DFT results

| compound | case | method | result |
|---|---|---|---|
| (51-1)-oriented η2-CuAl surface | slab: large | BEEF-vdW, on RPBE's structures | adsorption energy of S by BEEF-vdW -1.83 eV |
| (111)-oriented pyrite iridium oxide surface | - | BEEF-vdW, on RPBE's structures | adsorption energy of S by BEEF-vdW -0.18 eV; adsorption energy of H less that of S by BEEF-vdW -0.70 eV |
| (001)-oriented ε1-copper germanide surface | - | BEEF-vdW, on RPBE's structures | adsorption energy of S by BEEF-vdW -0.91 eV |